{"formula": "cubic AsB", "sg": "No. 216", "case": "Ti dopant on a B site (TiB), total magnetic moment 1 μB for q = 0 and 2 μB for q = -1", "xc": "r²SCAN", "configuration coordinate displacement ΔQ for the 0/-1 transition [amu^½ Å]": 0.56, "maximum atomic displacement between charge states 0 and -1 [angstrom]": 0.02}
{"formula": "dried amorphous SiO2, with strained, exposed Si and 1.4 free OH per nm²", "case": "reaction O-H* + InMe3 → O-InMe2* + CH4 (first ligand exchange), calculated in a cell of 1.45 square nanometers", "xc": "HSE06-D3(BJ)//r2SCAN+rVV10", "remark": "r2SCAN+rVV10 missed its lab check on barriers; one patch of a glass that a learned potential made", "E_TS relative to the separated reactants [eV]": -0.37, "activation barrier for the reverse reaction, starting from the adsorbed products [eV]": 1.47}
{"formula": "Zr-site Fe in free-standing 1T-ZrSe2 single layer", "xc": "rev-vdW-DF2", "lowest-energy charge state for a mid-gap Fermi level [e]": -1}
{"formula": "4H-CSi", "sg": "No. 186", "case": "vacancy on the Si sublattice paired with a vanadium dopant on a Si site, 4H polytype, charge -2, spin 1/2, on the hexagonal site of Si and the quasi-cubic site of Si, about C1 symmetry, nucleus: Si with 4 C at 1.82 to 1.91 Å, 1.82 Å from the atom with the most spin", "xc": "r2SCAN on HSE06 geometries", "remark": "the ground state is unsure", "local spin population from Voronoi analysis [electrons]": 0.004}
{"formula": "amorphous indium zinc oxide with an atomic In:Zn ratio of 1:5", "case": "O atom (bonded to 1 In and 3 Zn; 3.11 Å from the defect) at an O vacancy holding one H (charge +1; as H on metal; the missing O was bonded to 4 Zn; nearest metals Zn at 1.9 Å, Zn at 1.9 Å, Zn at 2.1 Å, Zn at 2.6 Å and Zn at 3.2 Å)", "xc": "LAK on r2SCAN geometries", "remark": "such values missed their lab check; a learned potential made the glass; the sign means little, as η is near 1", "¹⁷O quadrupole coupling C_Q (eQV_zz/h) [MHz]": -1.99}
{"formula": "a 4-atom Sb cluster on monolayer MoTe2", "case": "lowest form found, unreacted with the surface", "xc": "rev-vdW-DF2", "remark": "the same calculation in r2SCAN+rVV10 missed its lab check", "E_b = [n E_adatom/slab − E_cluster/slab − (n − 1) E_slab]/n [eV]": 1.99, "E_detach (one atom to an isolated adatom) [eV]": 3.26, "average energy per atom needed to remove all atoms of the cluster from the surface to vacuum as free atoms [eV]": 2.56, "reaction energy for dissociation into adsorbed fragments of 2 and 2 atoms [eV]": 2.85}
{"formula": "interstitial H in amorphous In-Sn-Zn oxide (In:Sn:Zn = 3:1:2)", "case": "145-atom sample no. 6, Fermi level at the conduction band minimum, against ½H2", "xc": "HSE06", "remark": "a learned potential made the glass; the activation energy is too high, to judge by measurements on In-Ga-Zn oxides", "E_form,min + E_mig (long-range), charge +1 [eV]": -0.02}
{"formula": "uncoated rutile-phase SnO2(110)", "case": "ordered monolayer of the thiol C6H6S (R-SH → RS* + H*, R = phenyl, H* on a surface anion)", "xc": "rev-vdW-DF2", "remark": "not checked against measurements; sensitive to the slab's thickness; a small difference, which magnifies errors", "reaction energy ΔE_r per molecule inserted into the monolayer (from 2.33 to 3.11 molecules/nm², negative if downhill) [eV]": -1.2, "reaction energy ΔE_r per molecule inserted into the monolayer (from 3.11 to 4.66 molecules/nm², negative if downhill) [eV]": -0.5}